First-principles data

compound; symmetry; system; method; result
monoclinic Pd₃Pt₄Mn; C2/m; -; GGA-PBEsol; "lattice constant a 5.485 Å; lattice constant b 5.483 Å; lattice constant c 8.218 Å"
AlNb₂C MAX phase; P6₃/mmc; Pt_Al defect, 1 in every 8 substituted; r²SCAN; "lattice constant a 3.112 Å; lattice constant c 13.93 Å; mean distance from the doped site to its 12 nearest neighbours 2.996 Å; change in volume per atom 0.291 %"
orthorhombic AuYSrSe₃; Cmcm; Lu_Y defect, 25% Lu-doped; HSE; "lattice constant a 4.134 Å; lattice constant b 13.79 Å; lattice constant c 10.69 Å; mean distance from the doped site to its 6 nearest neighbours 2.873 Å; change in volume per atom -0.325 %"
monoclinic Ga₄PAsSb₂; Cm; Se_P defect (site 1 of 2), 1 in every 4 substituted; r²SCAN; "lattice constant a 13.71 Å; lattice constant b 4.205 Å; lattice constant c 14.32 Å; mean distance from the doped site to its 4 nearest neighbours 2.582 Å; change in volume per atom 1.851 %"
β-FeSi₂; -; Ni_Si defect (site 2 of 2), 1 in every 16 substituted; GGA-PBEsol; "lattice constant a 9.805 Å; lattice constant b 7.710 Å; lattice constant c 7.744 Å; mean distance from the doped site to its 9 nearest neighbours 2.433 Å; change in volume per atom 0.242 %"
stibnite Sb2S3; Pnma; Mo substituting for Sb (5-fold site), 1 in 16; r2SCAN+rVV10; "lattice constant a 11.44 Å; lattice constant b 3.817 Å; lattice constant c 11.20 Å; mean distance from the doped site to its 5 nearest neighbours 2.484 Å; change in volume per atom -0.880 %"
tetragonal Al₄Ru₅Ta; P4/mmm; Cu_Ru defect (next to 4 Al, 6 Ru and 4 Ta), 1 in every 20 substituted; r²SCAN; "lattice constant a 3.039 Å; lattice constant c 14.97 Å; mean distance from the doped site to its 14 nearest neighbours 2.836 Å; change in volume per atom -0.105 %"
orthorhombic Co₁₂W₂TaTi; Amm2; Zr_W defect (site 1 of 2), 1 in every 4 substituted; r²SCAN; "lattice constant a 5.061 Å; lattice constant b 7.159 Å; lattice constant c 10.12 Å; mean distance from the doped site to its 12 nearest neighbours 2.586 Å; change in volume per atom 1.295 %"